Simulation summary

aluminum (Al) (Fm-3m), in biaxial tension in (111), equal strains in the plane, free along its normal by DFT-r2SCAN (remark: not checked against measurements) => theoretical biaxial strength at the first true-stress peak 8.43 GPa, in-plane equibiaxial strain ΔL/L0 at the stress peak 12 %, σ_ideal/M_biaxial 0.049
GaN (P63mc), wurtzite structure, in biaxial tension in (10-10), equal strains in the plane, free along its normal by DFT-r2SCAN (remark: not checked against measurements; in r2SCAN an instability sets in before the peak) => theoretical biaxial strength at the first true-stress peak 33.6 GPa, in-plane equibiaxial strain ΔL/L0 at the stress peak 16 %, σ_ideal/M_biaxial 0.084
LiNbO3 (R3c), LiNbO3-type structure, in biaxial tension in (0001), equal strains in the plane, free along its normal by HSE06 on r2SCAN geometries (remark: not checked against measurements; in r2SCAN an instability sets in before the peak) => ideal biaxial tensile strength (estimated at the r2SCAN strain of maximum stress) 8.90 GPa
ruthenium (Ru) (P63/mmc), in biaxial tension in (0001), equal strains in the plane, free along its normal by DFT-r2SCAN (remark: not checked against measurements) => theoretical biaxial strength at the first true-stress peak 36.2 GPa, in-plane equibiaxial strain ΔL/L0 at the stress peak 12 %, σ_ideal/M_biaxial 0.052
titanium nitride (TiN) (Fm-3m), in biaxial tension in (100), equal strains in the plane, free along its normal by DFT-PBEsol (remark: not checked against measurements; in r2SCAN an instability sets in before the peak) => theoretical biaxial strength at the first true-stress peak 41.8 GPa, in-plane equibiaxial strain ΔL/L0 at the stress peak 16 %
silicon (Si) (Fd-3m), in biaxial tension in (110), equal strains in the plane, free along its normal by HSE06 on r2SCAN geometries (remark: not checked against measurements) => ideal biaxial tensile strength (estimated at the r2SCAN strain of maximum stress) 19.8 GPa
rhodium (Rh) (Fm-3m), in biaxial tension in (110), equal strains in the plane, free along its normal by RPBE (remark: not checked against measurements; in r2SCAN an instability sets in before the peak) => theoretical biaxial strength at the first true-stress peak 32.0 GPa, in-plane equibiaxial strain ΔL/L0 at the stress peak 14 %
carbon (C) (Fd-3m), in biaxial tension in (111), equal strains in the plane, free along its normal by HSE06 on r2SCAN geometries (remark: not checked against measurements) => ideal biaxial tensile strength (estimated at the r2SCAN strain of maximum stress) 105.9 GPa
Si3N4 (P63/m), β-Si3N4-type structure, in biaxial tension in (0001), equal strains in the plane, free along its normal by DFT-r2SCAN (remark: not checked against measurements) => theoretical biaxial strength at the first true-stress peak 45.4 GPa, in-plane equibiaxial strain ΔL/L0 at the stress peak 12.8 %, σ_ideal/M_biaxial 0.076